Computed values

Q: What does GGA-PBE give for Ba₃MgNb₂O₉ (barium magnesium niobate) (space group P3̄m1, No. 164)?
A: The magnetic moment is 0.00 μB per atom.

Q: What does r2SCAN+rVV10 give for CsHg2Br5 (space group Pmmn)?
A: The magnetic moment is 0.00 μB per atom.

Q: What does r2SCANh give for ZnAl₂S₄ (zinc thioaluminate) (space group R3m, No. 160)?
A: The magnetic moment is 0.00 μB per atom.

Task: estimate the r2SCAN+D4 result for Li₄P₂Se₆ (space group C2/m, No. 12).
Answer: magnetic moment 0.00 μB per atom

Q: What does GGA-PBE give for yttrium germanide (YGe) (space group Pnma, No. 62)?
A: The magnetic moment is 0.00 μB per atom.

Q: What does r2SCAN+U+rVV10 give for VBr3 (space group Fddd)?
A: The magnetic moment is 0.00 μB per atom.

Task: estimate the r²SCAN result for Sc2TiRh5Al2 (space group R-3m).
Answer: magnetic moment 0.00 μB per atom

Task: estimate the r²SCAN result for NaMgZr2F11 (space group Cm).
Answer: magnetic moment 0.00 μB per atom

Task: estimate the GGA-PBE result for manganese rhodium nitride (MnRh₂N) (space group I4/mmm, No. 139).
Answer: magnetic moment 0.55 μB per atom

Task: estimate the r²SCAN result for TaRhPt (space group Ama2).
Answer: magnetic moment 0.00 μB per atom

Q: What does PBE+U give for CoMnO₅As (space group C2/c, No. 15)?
A: The magnetic moment is 0.88 μB per atom.

Q: What does GGA-PBE give for lanthanum iron phosphide (LaFe₄P₁₂) (space group Im3̄, No. 204)?
A: The magnetic moment is 0.00 μB per atom.